{"compound": "Ni₁₄RhGe (nickel rhodium germanide)", "space_group": "Amm2, No. 38", "method": "DFT (r2SCAN)", "average Bader charge of Ni [e]": 0.01, "average Bader charge of Rh [e]": -0.41, "average Bader charge of Ge [e]": 0.25}
{"compound": "Pt₂Ga₂O₇ (platinum gallium oxide)", "space_group": "Fd3̄m, No. 227", "method": "DFT (r2SCAN)", "number of electrons in occupied 2p states per O atom": 4.8, "centroid of the occupied O 2p PDOS (E_VBM = 0) [eV]": -3.45}
{"compound": "Ca-Cu-Al compound CaCu₂Al₂", "space_group": "I4/mmm, No. 139", "method": "DFT (r2SCAN)", "D(E_F) [per eV per atom]": 0.46}
{"compound": "Rb2SmAcTe4", "space_group": "P2/m", "method": "r²SCAN+rVV10 shifted to the HSE06 gap", "static index of refraction (electronic only)": 2.40, "high-frequency dielectric constant ε_∞": 5.76, "refractive index at a wavelength of 589 nm": 2.67, "zero-frequency electronic birefringence Δn(0)": 0.139, "589 nm birefringence": 0.240, "direct optical absorption onset E_onset at 1 μm⁻¹ [eV]": 2.67}
{"compound": "Rb₂HfBr₂F₄", "space_group": "I4/mmm, No. 139", "method": "r²SCAN+rVV10 shifted to the HSE06 gap", "direct optical absorption onset E_onset at 1 μm⁻¹ [eV]": 6.73, "theoretical blueshift of the absorption onset from the bandgap [eV]": 0.00, "direct optical absorption onset E_onset at 10 μm⁻¹ [eV]": 6.75, "absorption coefficient at 589 nm from direct transitions [per μm]": 0.00, "ideal solar cell efficiency for a 0.5 μm thick absorber with direct absorption only [%]": 0.0}
{"compound": "Ta-Rh compound Ta₂Rh₃", "space_group": "Fdd2, No. 43", "method": "DFT (r2SCAN)", "ω_p [eV]": 2.34, "√⟨v_F²⟩ [×10⁵ m/s]": 2.22, "bulk resistivity × electron mean free path [×10⁻¹⁶ Ω m²]": 21.3, "lowest plasma frequency ω_p [eV]": 1.92, "largest principal plasma frequency [eV]": 2.55, "resistivity scaling figure of merit ρλ for the best axis [×10⁻¹⁶ Ω m²]": 17.5}
{"compound": "Cs₃LiIrO₄ (cesium lithium iridium oxide)", "space_group": "C2/c, No. 15", "method": "DFT (r2SCAN)", "number of electrons in occupied 5p states per Cs atom": 5.9, "centroid of the occupied Cs 5p PDOS (E_VBM = 0) [eV]": -8.83, "number of electrons in occupied 5d states per Ir atom": 6.7, "centroid of the occupied Ir 5d PDOS (E_VBM = 0) [eV]": -3.65, "number of electrons in occupied 2p states per O atom": 5.1, "centroid of the occupied O 2p PDOS (E_VBM = 0) [eV]": -2.88}
{"compound": "Co-Pt-Sn compound CoPt₁₂Sn₃", "space_group": "P4/mmm, No. 123", "method": "DFT (r2SCAN)", "net spin moment [Bohr magnetons per atom]": 0.0}
{"compound": "Hf-Zr-Pt compound HfZr₂Pt₉", "space_group": "P4/mmm, No. 123", "method": "DFT (r2SCAN)", "unsigned quadrupole coupling constant (QCC) of Zr [MHz]": 0.679, "highest-frequency Zr NQR line [MHz]": 0.204}
{"compound": "Cs6AgAu2Br3", "space_group": "C2/m", "method": "r²SCAN+rVV10", "E_f [eV per atom]": -1.0}
{"compound": "MnFeBr₆ (manganese iron bromide)", "space_group": "C2/c, No. 15", "method": "r²SCAN+U+rVV10", "number of electrons in occupied 3d states per Mn atom": 5.2, "centroid of the occupied Mn 3d PDOS (E_VBM = 0) [eV]": -3.85, "number of electrons in occupied 3d states per Fe atom": 5.9, "centroid of the occupied Fe 3d PDOS (E_VBM = 0) [eV]": -6.05, "number of electrons in occupied 4p states per Br atom": 5.4, "centroid of the occupied Br 4p PDOS (E_VBM = 0) [eV]": -2.02}
{"compound": "Rb2CuFe(CN)6", "space_group": "I4/mmm", "method": "DFT (r2SCAN)", "m_e* (∥ ab) [m₀]": 2.8}
{"compound": "FrClO₄", "space_group": "Pnma, No. 62", "method": "DFT (r2SCAN)", "minimum Cl–O interatomic distance [Å]": 1.44, "minimum Fr–O interatomic distance [Å]": 3.23}
{"compound": "ZnBr2", "space_group": "I41/acd", "method": "r²SCAN+rVV10", "m_e* (∥ ab) [m₀]": 0.35, "effective electron mass in the c direction [m₀]": 0.32}
{"compound": "Sr-Ag-Zn compound SrAg₂Zn₂", "space_group": "I4/mmm, No. 139", "method": "DFT (r2SCAN)", "remark": "metallic, and in good metals electrons carry most of the heat", "K/G": 4.26, "longitudinal wave speed c_L [km/s]": 3.37, "transverse speed of sound [km/s]": 1.43, "average elastic wave velocity v_m [km/s]": 1.61, "Debye temperature (Θ_D) [K]": 172, "theoretical minimum κ_L [W/m-K]": 0.45}
{"compound": "CrPdAs (chromium palladium arsenide)", "space_group": "Pnma, No. 62", "method": "DFT (r2SCAN)", "net spin moment [Bohr magnetons per atom]": 1.1}